| Crystal | Space group | Method | Reflectivity at 450 nm [%] | Reflectivity at 550 nm [%] | Reflectivity at 633 nm [%] | Reflectivity at 650 nm [%] |
|---|---|---|---|---|---|---|
| Pd3Ti | P6_3/mmc, #194 | r²SCAN | 63 | 61 | 63 | 64 |
| Ti6CuC4 | Cmcm | r²SCAN | 47 | 44 | 44 | 44 |